A Ni atom (in C3NiO3; bonded to 3 C, and to 3 Rh of the surface) of the adsorbed product of the step Ni(CO)4 → Ni(CO)3* + CO* on clean (111) surface of rhodium (θ = 1.01 nm⁻²) was studied in RPBE ΔSCF on r2SCAN+rVV10 geometries (remark: not checked against measurements; the product may have lower forms; less sure for a transition metal in a compound), where its core-level Ni 2p3/2 binding-energy shift (relative to Ni bonded to 4 C in gaseous Ni(CO)4, after adding the adsorbate-free surface's work function) equals -3.62 eV. A Ni atom (in C3NiO3; bonded to 3 C, and to O of the surface) of the adsorbed product of the step Ni(CO)4 → Ni(CO)3* + CO on silanol-terminated SiO2 (α-cristobalite, (101) face) with 4.9 single ≡Si–OH sites per nm² (θ = 0.61 nm⁻²) was studied in HSE06 ΔSCF on r2SCAN+rVV10 geometries (remark: not checked against measurements; the product may have lower forms; less sure for a transition metal in a compound), where its core-level Ni 2p3/2 binding-energy shift (relative to Ni bonded to 4 C in gaseous Ni(CO)4) equals -1.63 eV. A Ni atom (in C10H9Ni; bonded to 4 C, and to 4 Mo of the surface) of reacted NiCp2 (split into C10H9Ni (on Mo) and H (on Mo)) on clean (110) surface of molybdenum (θ = 0.89 nm⁻²) was studied in r2SCAN ΔSCF on r2SCAN+rVV10 geometries (remark: not checked against measurements; other products may be lower; less sure for a transition metal in a compound), where its core-level Ni 2p3/2 binding-energy shift (relative to Ni bonded to 4 C in gaseous Ni(CO)4, after adding the adsorbate-free surface's work function) equals -3.98 eV, its initial-state part of the Ni 2p3/2 shift (relative to Ni bonded to 4 C in gaseous Ni(CO)4, after adding the adsorbate-free surface's work function) equals -1.30 eV and its final-state (screening) part of the Ni 2p3/2 shift (relative to Ni bonded to 4 C in gaseous Ni(CO)4, after adding the adsorbate-free surface's work function) equals -2.68 eV.